First-principles data

At the r²SCAN level, a Cu1 Na1 S4 Si1 Zn1(112) slab [I-4] shows a surface energy σ of 0.51 J m⁻².
According to r²SCAN+D4, Bi1 Cd1 Cl1 O2 [P4mm] has an E_f of -1.39 eV atom⁻¹.
According to r²SCAN+rVV10, In1 Li1 S5 Zn3 [P1] has a computed E_gap of 2.52 eV.
According to r²SCAN, Hg7 Mo1 P13 [P-3] (remark: the magnetic order is undecided) has a maximum on-site magnetic moment of 1.98 μ_B, a saturation magnetic polarisation J_s of 0.07 T and a ferromagnetic stabilization energy relative to the lowest competing magnetic order of 0.0 meV per magnetic atom.
At the r²SCAN level, ZrRe2 [R-3m] shows a V/N of 17.4 Å³/atom.
At the r²SCAN level, an Al1 Ca1 Pd4(100) slab [Cmmm] shows a work function of 4.08 eV.
At the optB86b-vdW level, Bi2 O4 Pb1 [P-4] shows a V/N of 18.2 Å³/atom.
According to r²SCAN+rVV10, Ba4 La1 S16 Sb1 Sr12 [P-1] has a crystal density of 3.99 g/cm^3, a decomposition energy (negative if stable) of 34 meV atom⁻¹ and a cohesive energy of 4.99 eV atom⁻¹.
According to r²SCAN, a Lu1 Ni1 Sn1(101) slab [Pnma] (no spin) has a surface energy σ of 1.26 J m⁻².
At the r²SCAN level, Ba6Ga10Al2O23(O2) [P1] shows a B_0 of 77 GPa.
At the r²SCAN level, the (100) surface of MgMnO4 [P-1] shows a surface energy σ of 0.41 J m⁻².
At the HSEsol level, Sm3BiO6 [Ia-3] (remark: 4f levels left out) shows a computed E_gap of 3.42 eV.
At the PET-MAD corrected by r²SCAN, by classical dynamics level, Cu5 Na1 S3 [P6_322] (element: Cu, temperature: 600, vacancies: 0) shows an Arrhenius activation energy of copper diffusivity in the pristine bulk crystal from MD simulations using a DFT-corrected machine-learning potential of 0.99 eV.
At the r²SCAN, against HSE06's band edges level, Na on Hg's site in Hg2WMoO8 [Pc] shows an acceptor ionization energy of 0.66 eV and a depth ΔE of the deepest defect level from the closer of E_c and E_v of 0.66 eV.
At the r²SCAN level, C3 Nb5 Ti1 [P31m] shows a V/N of 13.9 Å³/atom.
At the r²SCAN with the RPA's correction level, a neutral O vacancy in Te2O5 [P21] shows a RPA-corrected oxygen vacancy formation energy of 1.04 eV.